{"formula": "Mg2NiAg", "sg": "P4/mmm", "case": "neutral Ag-on-Ni antisite, 32-atom cell", "xc": "MS1", "density of states within about 0.4 eV of the Fermi level [states/eV per atom]": 0.404}
{"formula": "W₂B (tungsten hemiboride)", "sg": "I4/mcm", "xc": "LDA", "density of states within about 0.4 eV of the Fermi level [states/eV per atom]": 0.553}
{"formula": "Cu2 Nb1 Zr3", "sg": "P4/mmm", "xc": "SOGGA11", "density of states within about 0.4 eV of the Fermi level [states/eV per atom]": 1.175}
{"formula": "Mg2Pt3Si", "sg": "R-3m", "case": "neutral Pt-on-Mg antisite, 24-atom cell", "xc": "r2SCAN", "density of states within about 0.4 eV of the Fermi level [states/eV per atom]": 0.264}
{"formula": "Cu1 Sn1 Zr1", "sg": "P6₃mc", "xc": "vdW-DF3-opt2", "density of states within about 0.4 eV of the Fermi level [states/eV per atom]": 0.430}
{"formula": "orthorhombic SrCuO₂", "case": "point defect As_O (3-fold site), substitution level 1/16", "xc": "r2SCAN", "density of states within about 0.4 eV of the Fermi level [states/eV per atom]": 0.232}
{"formula": "rutile-type iridium(IV) oxide", "case": "point defect Sc_Ir, substitution level 1/8", "xc": "rMS-RPBEl", "density of states within about 0.4 eV of the Fermi level [states/eV per atom]": 0.478}
{"formula": "Ca2 Ge4 Ir3 Ni1", "sg": "C222", "case": "point defect In_Ge (site 1 of 3), substitution level 1/12", "xc": "MS2", "density of states within about 0.4 eV of the Fermi level [states/eV per atom]": 0.537}
{"formula": "Co1 Pt1 Se4", "case": "point defect Ga_Co in a sheet, substitution level 1/6", "xc": "LDA", "density of states within about 0.4 eV of the Fermi level [states/eV per atom]": 0.815}
{"formula": "Br1 Co1 Se1", "sg": "Pmmn", "case": "point defect V_Se×, cell size N_atoms = 24", "xc": "rVV10", "density of states within about 0.4 eV of the Fermi level [states/eV per atom]": 0.944, "spin polarisation near the Fermi level [%]": -18.68, "net spin moment of the cell [μB]": 3.759, "largest spin moment on one atom [μB]": 1.128}
{"formula": "YMn8Fe4", "sg": "I4/mmm", "xc": "PBEsol", "remark": "doubtful: it relaxed to a cell whose proportions differ from the given one's by over 8%", "density of states within about 0.4 eV of the Fermi level [states/eV per atom]": 1.323, "spin polarisation near the Fermi level [%]": 3.61, "largest spin moment on one atom [μB]": 1.242}
{"formula": "La8 Sn5 Te1", "sg": "I4̄", "case": "point defect V_La× (site 1 of 2), cell size N_atoms = 28", "xc": "r2SCAN+SOC", "density of states within about 0.4 eV of the Fermi level [states/eV per atom]": 0.608}